DFT results

Within CCSD(T)//ωB97X-D3(BJ), dissociative electron capture by Au(PF3) in the gas phase to form Au⁻ and PF3 (remark: not checked against measurements) is found to have a minimum energy thermochemically required for the reaction at 0 K of -1.53 eV. Within CCSD(T)//ωB97X-D3(BJ), the gas-phase dissociative electron attachment e⁻ + SnH3(NHMe) → SnH2(NHMe)⁻ + H (remark: not checked against measurements) is found to have a minimum energy thermochemically required for the reaction at 0 K of 1.20 eV. the gas-phase dissociative ionization e⁻ + SeMeBr → SeMe⁺ + Br + 2 e⁻ was studied in B2GP-PLYP-D3(BJ)//ωB97X-D3(BJ) (remark: not checked against measurements), where its minimum energy thermochemically required for the reaction at 0 K equals 10.94 eV. the gas-phase dissociative electron attachment e⁻ + AcOnBu → CH3CH2CH2CH2O⁻ + CH3CO (parent molecule: butyl acetate) was studied in r2SCAN-D4//ωB97X-D3(BJ) (remark: not checked against measurements), where its minimum energy thermochemically required for the reaction at 0 K equals 2.39 eV. the formation of the W(O)H⁺/O⁻ ion pair in electron collisions with free WO2H molecules was studied in PBE0-D3(BJ)//ωB97X-D3(BJ) (remark: not checked against measurements), where its minimum energy thermochemically required for the reaction at 0 K equals 13.73 eV. Within PBE0-D3(BJ)//ωB97X-D3(BJ), the gas-phase dissociative ionization e⁻ + BOCl2 → BCl2⁺ + O + 2 e⁻ (remark: not checked against measurements) is found to have a minimum energy thermochemically required for the reaction at 0 K of 13.21 eV. dissociative electron ionisation of an isolated SiFCl2I molecule into SiCl2I⁺, atomic fluorine and 2 outgoing electrons was studied in B2GP-PLYP-D3(BJ)//ωB97X-D3(BJ) (remark: not checked against measurements), where its minimum energy thermochemically required for the reaction at 0 K equals 13.93 eV. Within CCSD(T)//ωB97X-D3(BJ), the gas-phase dissociative electron attachment e⁻ + GeMe(CF3) → Ge(CF3) + CH3⁻ (remark: not checked against measurements) is found to have a minimum energy thermochemically required for the reaction at 0 K of 2.78 eV. the dissociative attachment process e + GeOF → F + GeO⁻ in the gas phase was studied in ωB97M-V//ωB97X-D3(BJ) (remark: not checked against measurements), where its minimum energy thermochemically required for the reaction at 0 K equals 2.38 eV. the gas-phase dissociative ionization e⁻ + AuMe(NH3) → Au(NH3)⁺ + CH3 + 2 e⁻ was studied in B2GP-PLYP-D3(BJ)//ωB97X-D3(BJ) (remark: not checked against measurements), where its minimum energy thermochemically required for the reaction at 0 K equals 10.16 eV. Within r2SCAN-D4//ωB97X-D3(BJ), dissociative electron ionisation of an isolated AsOBr2 molecule into AsBr2⁺, atomic oxygen and 2 outgoing electrons (remark: not checked against measurements) is found to have a minimum energy thermochemically required for the reaction at 0 K of 11.96 eV. Within B2GP-PLYP-D3(BJ)//ωB97X-D3(BJ), the gas-phase dissociative ionization e⁻ + GeMe3(NMe2) → GeMe3 + NMe2⁺ + 2 e⁻ (remark: not checked against measurements; a ground state's spin is unsure; the ion is taken intact, though it has a lower isomer) is found to have a minimum energy thermochemically required for the reaction at 0 K of 12.09 eV. Within B2GP-PLYP-D3(BJ)//ωB97X-D3(BJ), the dissociative attachment process e + POBr3 → O + PBr3⁻ in the gas phase (remark: not checked against measurements) is found to have a minimum energy thermochemically required for the reaction at 0 K of 3.37 eV. Within PBE0-D3(BJ)//ωB97X-D3(BJ), the gas-phase dissociative electron attachment e⁻ + RhMe → Rh + CH3⁻ (remark: not checked against measurements; a ground state's spin is unsure; an atom's spin-orbit lowering may be too small) is found to have a minimum energy thermochemically required for the reaction at 0 K of 2.40 eV. the gas-phase dissociative electron attachment e⁻ + BH2Et → BH2⁻ + C2H5 was studied in PBE0-D3(BJ)//ωB97X-D3(BJ) (remark: not checked against measurements; a ground state's spin is unsure), where its minimum energy thermochemically required for the reaction at 0 K equals 3.83 eV. the gas-phase DI process e⁻ + SnCl3(NH2) → 2e⁻ + SnCl3⁺ + NH2 was studied in r2SCAN-D4//ωB97X-D3(BJ) (remark: not checked against measurements), where its minimum energy thermochemically required for the reaction at 0 K equals 11.55 eV.